Computed values

| Formula | Space group | Case | Theory | Remark | Specific surface energy [J/m^2] |
|---|---|---|---|---|---|
| orthorhombic HfCoGe | Pnma, orthorhombic | (001) slab, 14.2 Å thick film | DFT (r2SCAN) | - | 2.64 |
| rhombohedral ordered In0.5Ga0.5F3 | R-3, rhombohedral | (11-20) slab, 12.9 Å thick film | DFT (LDA) | doubtful: it includes the strain energy of another functional's geometry | 0.95 |
| tetragonal CoPt | P4/nmm, tetragonal | (001) slab, 14.4 Å thick film | DFT (LDA) | doubtful: it includes the strain energy of another functional's geometry | 2.41 |
| TaNb2Al | P4/mmm | (110) surface, 7.2 Å film | rev-vdW-DF2 | doubtful: it includes the strain energy of another functional's geometry | 2.37 |
| ScOsGe | P-62m | (10-10) surface, 12.0 Å film | HSEsol | doubtful: it includes the strain energy of another functional's geometry | 2.55 |
| tetragonal CaAg4P2 | P42/mnm, tetragonal | (001) slab, 4.1 Å thick film | optB88-vdW | doubtful: it includes the strain energy of another functional's geometry | 0.94 |
| monoclinic La3NPBi | P21/m, monoclinic | (010) slab, 6.5 Å thick film | PET-OMat-S (machine-learned potential) | - | 0.81 |
| L12 Au3Cu | - | (311) slab, 6.0 Å thick film | WC | doubtful: it includes the strain energy of another functional's geometry | 1.69 |